Simulation summary

monoclinic HfO₂, F-La pair (F_O–La_Hf), charge -1, spin 1/2, on the O site with 3 Hf at a mean 2.08 Å, about C1 symmetry, nucleus: Hf with 7 O at 2.05 to 2.23 Å, 3.36 Å from the atom with the most spin
functional: DD-PBE0 on HSE06 geometries
remark: hardly checked against measurements for such a metal; this charge is never the stable one; the orbital term is left out, and may be large; the isotropic part lacks core polarization
isotropic hyperfine coupling constant of ¹⁷⁷Hf: 18.2 MHz
axial part (A∥ − A_iso)/2 of the ¹⁷⁷Hf hyperfine tensor: -0.93 MHz